First-principles data

ordered Ge$_{0.5}$Sn$_{0.5}$SSe, two-dimensional (2D) nanosheet, +2.4% uniaxial strain along the shortest lattice vector by DFT (r2SCAN) => m$_{e}$* 0.36 m0
ordered W$_{0.5}$Mo$_{0.5}$O$_{3}$ [Cmm2] by DFT (r2SCAN) => theoretical E$_{gap}$ 1.45 eV
elpasolite CLYC [Fm$\bar{3}$m], +2% axial strain in the [110] direction by DFT (r2SCAN) => static dielectric constant κ 10.3
ordered Sn$_{0.2}$Si$_{0.8}$C [I$\bar{4}$m2], (001) plane strained biaxially by +1.5%, remaining dimensions unchanged by MACE-MPA-0 (machine-learned potential) => strain energy E$_{s}$ 6.837 meV atom⁻¹, mean in-plane normal stress in the tension-positive convention 6.115 GPa
SnGeO$_{3}$ [R32] by MACE-MPA-0+D3(BJ) (machine-learned potential) => incompressibility 145 GPa
nickel(II) sulfide (NiS) [Fm$\bar{3}$m], (001) plane strained biaxially by -0.5% by DFT (PBEsol) => density 6.015 g/cc, mean nearest-neighbour distance 2.316 Å, shortest bond length from Ni to its first coordination sphere 2.316 Å, longest Ni–neighbour distance in the first coordination sphere 2.335 Å, ε$_{zz}$ (z normal to the (001) plane) 0.288 % [expt.: unstrained NiS (γ (millerite), R3m): density 5.34 g/cm³ (303 K, pycnometry in xylene)]
beta-NiZn [Pm-3m] by SCAN (remark: doubtful: the average over energy may be far from the value at the Fermi level itself, and can even change the other way) => mean density of states in a window of roughly ±0.4 eV centred on E$_{F}$ 0.485 states/eV per atom
HfSnS$_{3}$Se [Cm], (001) plane strained biaxially by +1% by PBE+D3(BJ) => strain energy E$_{s}$ 1.161 meV atom⁻¹, mean in-plane normal stress in the tension-positive convention 0.861 GPa
TaNbCo4 [R-3m] by DFT (PBEsol) => volume per atom 12.2 Å³/atom
ordered Hf$_{0.5}$Zr$_{0.5}$O$_{2}$ [I4$_{1}$/a] by PBE0@PBE => theoretical minimum direct band gap 6.984 eV
CuAsS$_{2}$ [P$\bar{4}$m2] by DFT (PBEsol) => formation enthalpy -0.05 eV per atom
PtSeTe [P3m1], +1.2% axial strain in the [11$\bar{2}$0] direction by MACE-MPA-0 (machine-learned potential) (remark: doubtful: it relaxed to a cell whose proportions differ from the given one's by over 8%) => volume per atom 23.9 Å³/atom
ordered In$_{0.75}$Al$_{0.25}$N [Cm] by DFT (PBEsol) => theoretical minimum direct band gap 0.357 eV
lanthanum lutetium oxide (LaLuO$_{3}$) [P3m1], +1% axial strain in the [0001] direction by DFT (PBEsol) => static dielectric constant κ 21.5 [expt.: unstrained LaLuO3 (perovskite, Pnma): static permittivity 22 (single crystal)]
calcite-type cadmium carbonate, (10$\bar{1}$0) plane strained biaxially by -1.5% by MS2 => theoretical E$_{gap}$ 3.18 eV
LaBiAl2O6 [P-3m1], on the lattice of LaYAl2O6 by revTPSS => m$_{e}$* 0.44 m0